Sr–V$_{O}$ pair (threefold O site) in HfO$_{2}$ at Δμ(O) = −3 eV was studied in VASP (PBEsol, Makov-Payne), where its trap depth E$_{t}$ for the first electron equals 0.977 eV, its relaxation energy (1st e⁻) equals 0.970 eV, its effective U equals 0.812 eV and its BE equals 1.79 eV.

Within HSE06 hybrid DFT, vacancy (CN = 4 site) neighboring Sn and Sc (Y$_{2}$O$_{3}$ host, Δμ(O) = −2 eV) is found to have a trap depth E$_{t}$ for the first electron of 3.08 eV and an E$_{opt}$ of the first trapped electron of 4.63 eV.

Within VASP (PBEsol, Makov-Payne), Al–V$_{O}$ pair (threefold O site) in ZrO$_{2}$ at Δμ(O) = −4 eV is found to have a trap depth E$_{t}$ for the first electron of 0.381 eV, an E$_{opt}$ of the first trapped electron of 1.24 eV, an effective U of 0.239 eV and a BE of 1.13 eV.